Within HSE, Au<sub>8</sub>Sn (I4/mmm, #139) is found to have a near-Fermi-level density of states (DOS, window half-width ≈ 0.4 eV) of 0.253 states/eV per atom.